Simulation summary

GGA-PBEsol gives the Mn_Ta defect in ordered Ta0.5Nb0.5W0.5Mo0.5 in No. 35 (1 out of 9) (remark: doubtful) a substitution energy E_sub of 0.3 eV. LDA gives an ultrathin sheet of Hf3S2SeTe3 in No. 157 (2 layers thick) (remark: doubtful) a work function Φ of 5.0 eV. LDA gives CoPdGe4 in No. 166 a DOS near EF (about ±0.4 eV) of 0.413 states/eV per atom. rev-vdW-DF2 gives Ta8Mo in No. 139 a DOS near EF (about ±0.4 eV) of 1.192 states/eV per atom.